First-principles data

1. Hf3Ti intermetallic (No. 44): r²SCAN electrons per atom (filled shells, Hf 5d) 3.1, band centre from the Fermi level (filled shells, Hf 5d) -1.78 eV, electrons per atom (filled shells, Ti 3d) 2.8, band centre from the Fermi level (filled shells, Ti 3d) -1.34 eV
2. Ba2CrMoO6 (I4/mmm): r2SCAN+U shifted to the HSE06 gap calculated onset above band gap 1.63 eV, onset of direct absorption at 10 per μm 2.88 eV, direct absorption at 589 nm 0.10 per μm, efficiency of an ideal solar cell 0.5 μm thick by direct absorption 3.3 %
3. LiMnOTe (Pmma): r²SCAN states at Fermi level with spin-orbit coupling 0.22 per eV per atom
4. hafnium molybdenum carbide Hf2Mo2C3 (No. 12): r²SCAN mean Bader basin volume (Hf) 12.1 Å³, mean Bader basin volume (Mo) 15.3 Å³, mean Bader basin volume (C) 11.4 Å³
5. Sn(NH3)2F4 (No. 14): r2SCAN+rVV10 electron density of states mass 0.56 m_e, effective density of conduction states at 300 K 1.1e+19 per cm³, distance to the next conduction band 1.45 eV, hole mass 5.2 m_e, hole density of states mass 8.7 m_e, effective density of valence states at 300 K 6.5e+20 per cm³
6. scandium zinc tin oxide Sc4ZnSnO (No. 63): r²SCAN states at the Fermi level 0.32 per eV per atom
7. C12H12Na2O14Rb2 (No. 2): r2SCAN+rVV10 shifted to the HSE06 gap refractive index at 589 nm (at 22° from a) 1.53, refractive index at 589 nm (at 39° from b) 1.58, refractive index at 589 nm (at 39° from c) 1.61
8. niobium ruthenium silicide NbRuSi (No. 46): r²SCAN states at the Fermi level per eV per atom of its element (Nb 4d) 0.98, states at the Fermi level per eV per atom of its element (Ru 4d) 0.74, states at the Fermi level per eV per atom of its element (Si 3p) 0.096
9. Sc3Ru2Ge3 (Cmcm): r²SCAN mean interband ε2 from 800 to 2500 nm 28
10. AgSe4 (P21/c): r2SCAN+rVV10 field gradient Vzz (Ag) 7.11 ×10²¹ V/m², field gradient's asymmetry (Ag) 0.32
11. actinium cadmium silicide AcCdSi (No. 74): r²SCAN field gradient Vzz (Ac) 3.14 ×10²¹ V/m², field gradient's asymmetry (Ac) 0.52, field gradient Vzz (Cd) 10.0 ×10²¹ V/m², field gradient's asymmetry (Cd) 0.41, field gradient Vzz (Si) -2.60 ×10²¹ V/m², field gradient's asymmetry (Si) 0.47
12. Ga3BN4 (No. 8): r²SCAN electron density of states mass 0.28 m_e, effective density of conduction states at 300 K 3.6e+18 per cm³, distance to the next conduction band 1.43 eV, hole mass 0.79 m_e, hole density of states mass 1.1 m_e, effective density of valence states at 300 K 3e+19 per cm³
13. RhIrZnGe (F-43m): r²SCAN mean Bader basin volume (Rh) 15.2 Å³, mean Bader basin volume (Ir) 17.9 Å³, mean Bader basin volume (Zn) 9.7 Å³, mean Bader basin volume (Ge) 11.8 Å³
14. Sc2Mn3Fe intermetallic (No. 63): r²SCAN electrons per atom (filled shells, Sc 3d) 2.0, band centre from the Fermi level (filled shells, Sc 3d) -1.44 eV, electrons per atom (filled shells, Mn 3d) 5.7, band centre from the Fermi level (filled shells, Mn 3d) -2.73 eV, electrons per atom (filled shells, Fe 3d) 6.8, band centre from the Fermi level (filled shells, Fe 3d) -2.27 eV
15. hafnium zirconium nitride Hf5ZrN4 (No. 12): HSE calculated band gap 0.00 eV
16. La4GaSbN (No. 63): r2SCAN+rVV10 plasma frequency 2.00 eV, rms Fermi velocity 2.51 ×10⁵ m/s, resistivity times mean free path 33.3 ×10⁻¹⁶ Ω m², lowest plasma frequency 1.89 eV, highest plasma frequency 2.16 eV, resistivity times mean free path along best axis 28.2 ×10⁻¹⁶ Ω m²
17. Ta3Nb4Au intermetallic (No. 47): r²SCAN interband ε2 (0.5 eV) 140, interband ε2 (0.75 eV) 88, interband ε2 (1 eV) 52, interband ε2 (1.25 eV) 36, interband ε2 (1.5 eV) 28, interband ε2 (2 eV) 20
18. niobium cobalt germanide Nb4CoGe (No. 124): r²SCAN elastic constant (C11) 324 GPa, elastic constant (C12) 129 GPa, elastic constant (C13) 124 GPa, elastic constant (C33) 338 GPa, elastic constant (C44) 111 GPa, elastic constant (C66) 110 GPa
19. BaSrYCu4O8 (No. 38): r²SCAN volume 13.1 Å³ per atom
20. EuAlTeO6 (P312): r2SCAN shifted to the HSE06 gap refractive index at 589 nm (across c) 1.88, refractive index at 589 nm (along c) 1.90
21. SrIn(PO4)2 (C2/m): r²SCAN magnetisation 0.070 T, spin polarisation at Fermi level -100 %
22. samarium platinum antimonide Sm3Pt7Sb4 (No. 12): r²SCAN resistivity times mean free path along worst axis 40.3 ×10⁻¹⁶ Ω m²
23. Ca3Ag4Sn2 intermetallic (No. 12), Sn-119 Moessbauer spectrometry: r²SCAN isomer shift against CaSnO3 or SnO2 (Sn) 1.96 mm/s, quadrupole splitting (Sn) -1.40 mm/s, field gradient Vzz (Sn) 16.9 ×10²¹ V/m², field gradient's asymmetry (Sn) 0.03
24. ZrTiMoPd (F-43m): r²SCAN reflectance (450 nm) 62 %, reflectance (550 nm) 53 %, reflectance (633 nm) 61 %, reflectance (650 nm) 62 %
25. rock-salt NdSe: r2SCAN+rVV10 absorption of a small sphere in water (400 to 700 nm) 51 μm²/μm³, absorption of a small sphere in water (700 to 1350 nm) 4.1 μm²/μm³
26. palladium titanium oxide PdTiO4 (No. 109): r²SCAN mean Bader basin volume (Pd) 10.8 Å³, mean Bader basin volume (Ti) 6.8 Å³, mean Bader basin volume (O) 11.4 Å³
27. LaMgZn4 (P6/mmm): r²SCAN absorption of a small sphere in water (400 to 700 nm) 15 μm²/μm³, absorption of a small sphere in water (700 to 1350 nm) 5.4 μm²/μm³
28. SrAg6P2 (P4/mmm): r²SCAN volume 18.8 Å³ per atom
29. Rh4AuIn5 intermetallic (No. 123): r²SCAN resistivity times mean free path along worst axis 17.1 ×10⁻¹⁶ Ω m²
30. PdAu5Bi4 intermetallic (No. 79): r²SCAN formation energy -0.03 eV per atom
31. rubidium silver chromium chloride RbAg2CrCl8 (No. 2): r2SCAN+U+rVV10 hole mass (at 12° from [10−1]) 1.8 m_e, hole mass (at 13° from the normal to the ac plane) 6.2 m_e, hole mass (at 20° from [101]) 49 m_e
32. ThAu intermetallic (No. 63): r²SCAN site moments (Th) 0.16 μB